Calculations on an O atom (bonded to 1 Ga and 3 Zn; 3.65 Å from the defect) at interstitial H (charge +1; as a hydroxyl; nearest metals In at 2.5 Å, In at 2.7 Å, In at 2.7 Å, Ga at 2.7 Å and Ga at 2.8 Å) in a-InGaZnO4 with LAK on r²SCAN geometries (remark: such values missed their lab check; a learned potential made the glass; the sign means little, as η is near 1) yield an oxygen-17 quadrupolar coupling C_Q of -3.43 MHz.